First-principles data

* Ga3AlAs3Sb (R3m), -2.4% biaxial strain in the (0001) plane: N12 E_strain 14.65 meV atom⁻¹, average in-plane stress (σ_xx + σ_yy)/2 (tensile > 0) -3.920 GPa
* BaCuO2 (Cmmm, No. 65), +1.6% uniaxial strain along [010]: vdW-DF-cx E_strain 2.378 meV atom⁻¹, uniaxial stress (tension positive) 3.340 GPa
* zircon GdVO4, +0.5% uniaxial strain along [110]: MACE-MPA-0 (machine-learned potential) E_strain 0.057 meV atom⁻¹, uniaxial stress (tension positive) 0.254 GPa
* Sc2Se3 (Fddd, No. 70), -1.5% uniaxial strain along [001]: PBEsol E_strain 1.646 meV atom⁻¹, uniaxial stress (tension positive) -1.424 GPa
* Ga5Al2P3Sb4 (R3m), +2% biaxial strain in the (0001) plane: vdW-DF2 E_strain 6.694 meV atom⁻¹, average in-plane stress (σ_xx + σ_yy)/2 (tensile > 0) 1.864 GPa
* In4AlAsSb4 (R3m), -1.5% biaxial strain in the (0001) plane, other dimensions held: PBEsol E_strain 5.316 meV atom⁻¹, average in-plane stress (σ_xx + σ_yy)/2 (tensile > 0) -1.813 GPa
* Cr5Ir (P4/mmm, No. 123), -1.5% biaxial strain in the (001) plane: MACE-MPA-0 (machine-learned potential) E_strain 4.260 meV atom⁻¹, average in-plane stress (σ_xx + σ_yy)/2 (tensile > 0) -3.590 GPa
* K3AsP2 (C2/c), +1.6% uniaxial strain along [100], other dimensions held: optPBE-vdW E_strain 0.697 meV atom⁻¹, uniaxial stress (tension positive) 0.439 GPa